Computed values

r²SCAN predicts that a vacancy on an As site with F incorporated, near the interface of Al2O3 on GaAs(001) with Ga termination (1.7 Å into GaAs from interface 1 (cation-terminated top (001) face of GaAs, in contact with Al2O3)) (remark: one site in one model; a metastable level in HSE06; the same calculation in HSE06 missed its lab check) has a trap energy E_T − E_V for the +2/+1 transition, with respect to the GaAs valence band of 0.44 eV.
HSE06 gives a •As≡Ga3 dangling bond with an added Cl, near the interface of HfO2 on GaAs(110) (d = 1.1 Å from interface 2 into GaAs, lower GaAs(110)/HfO2 interface) (remark: one site in one model; a lower structure may be missing; the passivant doesn't stay bonded at the defect; the defect moves or rebonds away from this site; its depth differs with its charge; this method missed its lab check) a trap energy E_T − E_V for the -1/-2 transition, with respect to the GaAs valence band of 0.45 eV.